First-principles data

Within r²SCAN, Pb substituting for Mg in BaCa2Mg2Sn2 [R-3m] (1 in 8) is found to have a density of states N(E) averaged over approximately E_F ± 0.4 eV of 0.255 states/eV per atom.

Within HSE06, a neutral interstitial O atom in tetragonal Ir2ZnGa [#123] (32-site supercell) is found to have a density of states N(E) averaged over approximately E_F ± 0.4 eV of 0.211 states/eV per atom.

A neutral missing S atom in trigonal Zr2S3 [#163] (40-site supercell) was studied in GFN1-xTB (tight binding), where its density of states N(E) averaged over approximately E_F ± 0.4 eV equals 2.188 states/eV per atom.

Within rev-vdW-DF2, tetragonal Cd2SeTe [#129] is found to have a density of states N(E) averaged over approximately E_F ± 0.4 eV of 0.379 states/eV per atom.

Within vdW-DF3-opt2, a neutral Ti antisite on the Hf site in trigonal HfTi3C2 [#164] (36-site supercell) is found to have a density of states N(E) averaged over approximately E_F ± 0.4 eV of 0.864 states/eV per atom.

Within HISS, a neutral Hf-on-Zr antisite in Hf3ZrSb2As2 [P3m1] (32-atom cell) is found to have a density of states N(E) averaged over approximately E_F ± 0.4 eV of 0.219 states/eV per atom.

tetragonal Y2RuPt3Ga4 [#115] was studied in PBEsol, where its density of states N(E) averaged over approximately E_F ± 0.4 eV equals 0.518 states/eV per atom.

Rh incorporated on the Hf sublattice (10-fold site) in tetragonal Hf3Te2 [#139] (site fraction 1/15) was studied in rVV10, where its density of states N(E) averaged over approximately E_F ± 0.4 eV equals 0.621 states/eV per atom.

tetragonal TiTaMoAl [#99] was studied in r²SCAN, where its density of states N(E) averaged over approximately E_F ± 0.4 eV equals 0.521 states/eV per atom.

Within r²SCAN, a neutral missing Nb atom (site 1 of 2) in hexagonal Nb4GeC2Sb [#187] (32-site supercell) is found to have a density of states N(E) averaged over approximately E_F ± 0.4 eV of 0.421 states/eV per atom.

Within HSEsol, a neutral missing Zn atom (site 4 of 6) in monoclinic Mg3Zn8Ga [#8] (36-site supercell) is found to have a density of states N(E) averaged over approximately E_F ± 0.4 eV of 0.257 states/eV per atom.

Within r²SCAN, P incorporated on the N sublattice (site 6 of 7) in trigonal Nb2Mo6CN7 [#156] (P doping level: 3.57%) (remark: doubtful: the cells may differ in a second way, such as a distortion that only some of them made, so their differences needn't come from the stated change) is found to have a density of states N(E) averaged over approximately E_F ± 0.4 eV of 0.300 states/eV per atom.

Si incorporated on the Bi sublattice in rock salt lutetium bismuthide [#225] (Si doping level: 25%) was studied in revTPSS, where its density of states N(E) averaged over approximately E_F ± 0.4 eV equals 0.348 states/eV per atom.

A neutral Zr antisite on the Al site in tetragonal ZrTa2Al4 [#139] (28-site supercell) was studied in OFR2, where its density of states N(E) averaged over approximately E_F ± 0.4 eV equals 0.519 states/eV per atom.

Within BEEF-vdW, LaPt4In [F-43m] is found to have a density of states N(E) averaged over approximately E_F ± 0.4 eV of 0.452 states/eV per atom.

Within AM05, cubic Ti6PtAu [#200] is found to have a density of states N(E) averaged over approximately E_F ± 0.4 eV of 1.192 states/eV per atom.

A neutral missing Y atom (site 2 of 3) in tetragonal Mg4Y5Ag [#123] (40-site supercell) was studied in r²SCAN, where its density of states N(E) averaged over approximately E_F ± 0.4 eV equals 0.945 states/eV per atom.

Within PBEsol, a neutral missing Si atom (next to 4 Si, 2 Ta and 2 V) in monoclinic TiTa2VSi8 [#5] (36-site supercell) is found to have a density of states N(E) averaged over approximately E_F ± 0.4 eV of 0.428 states/eV per atom.

Within HSE06, a neutral W antisite on the Mo site in hexagonal WTiMo2Te8 [#187] (48-site supercell) is found to have a density of states N(E) averaged over approximately E_F ± 0.4 eV of 0.120 states/eV per atom.

orthorhombic RuBC [#38] was studied in LDA, where its density of states N(E) averaged over approximately E_F ± 0.4 eV equals 0.581 states/eV per atom.

A neutral Ni-on-Al antisite (13-fold site) in NiAl4 [I4/mmm] (45-atom cell) was studied in HSE06, where its density of states N(E) averaged over approximately E_F ± 0.4 eV equals 0.310 states/eV per atom.

Sb incorporated on the Ti sublattice in C15 TiCr2 (site fraction 1/8) was studied in r2SCAN+SOC, where its density of states N(E) averaged over approximately E_F ± 0.4 eV equals 0.602 states/eV per atom.

Within r²SCAN, cubic Ti6ZnGa [#200] is found to have a density of states N(E) averaged over approximately E_F ± 0.4 eV of 1.072 states/eV per atom.

Se incorporated on the Te sublattice in hexagonal Nb3AsTe3 [#176] (site fraction 1/18) was studied in HSE06, where its density of states N(E) averaged over approximately E_F ± 0.4 eV equals 0.289 states/eV per atom.